First-principles data

O vacancy near the interface between monoclinic ZrO₂(001) and amorphous SiO₂, ZrO₂ on top, 0.6 Å deep in the a-SiO₂ layer measured from interface 2, bonded to 1 Si and 1 Zr
functional: TASK
remark: one site in one model; shallow levels aren't counted
lowest-formation-energy charge state at the VBM of monoclinic ZrO₂: 2 e
stable charge state for a Fermi level at the conduction band bottom of monoclinic ZrO₂: -1 e